formula & symmetry & theory & result \\
\hline
Li4Mg2Mn2Sc3AlO12 & P2 & r2SCAN+U & bulk modulus B 145 GPa \\
Pd8CuSb2 & Immm & r2SCAN meta-GGA & net spin moment 0.00 μ_B/atom \\